Computed values

## GaMe3 adsorbed on Si(111), with one F on each top Si atom, coverage 0.87 per nm², intact
r²SCAN+rVV10 results
remark: not checked against measurements; an idealized termination
adsorption energy (negative if bound): -0.34 eV